Computed values

crystal; symmetry; functional; result
Mg4RhZn; I4/mcm; DFT (r2SCAN); "bare Drude plasma energy 6.16 eV; unscreened plasma energy (minimum over polarisation directions) 5.47 eV; lowest plasmon frequency 11.12 eV; −ε1/ε2 at 633 nm 0.74; percentage of solar radiation absorbed by an opaque slab 29 %; light transmittance τv of a 10 nm layer 30 %"
Zn5La2Si3; P-4m2; DFT (r2SCAN); "number of 3p electrons per silicon atom in filled states 3.1; occupied Si 3p band centre relative to EF -3.92 eV"
NiGeTeO6; P-31c; r2SCAN+U; "magnitude of CQ(O) 7.65 MHz; highest O NQR frequency 2.17 MHz"
LuGeO3Cl; C2/m; DFT (r2SCAN); "NN Ge–O separation 1.82 Å; NN Lu–O separation 2.13 Å; NN Lu–Cl separation 2.78 Å"
SnMnLa2O6; R-3; r2SCAN+U; "magnitude of CQ(O) 2.84 MHz; highest O NQR frequency 0.816 MHz"
AuHf3N; Cmcm; DFT (r2SCAN); density of states at the Fermi energy 0.53 per eV per atom
ZnCaOSe; Pnma; hybrid DFT (HSE06); "calculated min. direct gap 3.20 eV; calculated E_gap with SO coupling 3.17 eV"
In3Au2PdSc3; P-62m; DFT (r2SCAN); cell volume per atom 19.9 Å³/atom
NiMg3La; P2_1/m; DFT (r2SCAN); density of states at the Fermi energy 0.49 per eV per atom
C22H24S2; P-1; r2SCAN+rVV10 shifted to the HSE06 gap; "refractive index at 589 nm in a direction 39° from the a axis 1.61; n(589 nm) at 28° from the b axis 1.98; refractive index n for 589 nm light polarised at 51° to the c axis 2.28"
Ga2Ti; I4_1/amd; DFT (r2SCAN); bulk modulus K 117 GPa
GaZr4Ge; I422; DFT (r2SCAN); "Zr 4d projected DOS at the Fermi level (states/eV per Zr atom) 0.84; Ga 4s projected DOS at the Fermi level (states/eV per Ga atom) 0.013; Ga 4p projected DOS at the Fermi level (states/eV per Ga atom) 0.32; Ge 4s projected DOS at the Fermi level (states/eV per Ge atom) 0.010; Ge 4p projected DOS at the Fermi level (states/eV per Ge atom) 0.15"
NiCo2Nb; R-3m; DFT (r2SCAN); "⟨q_Bader⟩(Nb) 1.24 e; ⟨q_Bader⟩(Co) -0.41 e; ⟨q_Bader⟩(Ni) -0.42 e"
VPtS2; R-3m; DFT (r2SCAN); "bare plasma frequency ωpl 3.82 eV; √⟨v_F²⟩ 5.23 ×10⁵ m/s; ρ0λ product 19.7 ×10⁻¹⁶ Ω m²; lowest plasma frequency ωp 2.28 eV; largest principal plasma frequency 4.39 eV; ρλ along the most favorable axis 15.9 ×10⁻¹⁶ Ω m²"
Ba2GaAsO; P21/m; r2SCAN+rVV10; "effective mass of holes in the b direction 0.39 m_e; effective mass of holes at 16° to the bc-plane normal 0.41 m_e; hole effective mass mh* at 16° from [001] 2.1 m_e"
InSCl; P2_1/c; r2SCAN+rVV10; ΔHf -1.08 eV/atom